Simulation summary

Formula & Symmetry & Case & Functional & Result \\
\hline
MnPt$_5$Co$_6$ intermetallic & Cmmm & - & PBEsol & density 15.07 g/cm³; mean distance to the nearest neighbour 2.593 Å; lattice constant a 3.725 Å; lattice constant b 11.19 Å; lattice constant c 7.319 Å; mean distance from the Pt site to its 12 nearest neighbours 2.623 Å \\
ScZn$_2$PN$_4$ & I$\bar{4}$ & - & optB88-vdW & hole mass (harmonic mean over directions) 1.399 m_e \\
Pd$_3$Cu$_2$In$_2$ intermetallic & R$\bar{3}$m & (0001) plane strained biaxially by +0.5% & PBEsol & density of states within about 0.2 eV of the Fermi level 0.361 states/eV per atom; energy relative to the unstrained cell 0.713 meV/atom; mean in-plane stress, positive in tension 1.462 GPa \\
Ga$_2$CuPSe$_2$ & I$\bar{4}$m2 & - & HSE06 & calculated band gap 1.33 eV \\
ZrNi$_6$Zn intermetallic & P$\bar{6}$m2 & - & OFR2 & density of states within about 0.2 eV of the Fermi level 1.031 states/eV per atom; spin polarisation near the Fermi level -27.82 %; largest spin moment on one atom 0.108 μB \\
cobalt platinum germanide Co$_6$PtGe$_4$ & P3m1 & - & BEEF-vdW & net moment 0.35 μB per atom \\
palladium tantalum germanide PdTa$_2$Ge$_2$ & C2/m & - & r2SCAN & volume 16.4 Å³ per atom \\
TiZr3S6Se2 & R-3m & - & PBEsol & energy of formation -1.44 eV per atom \\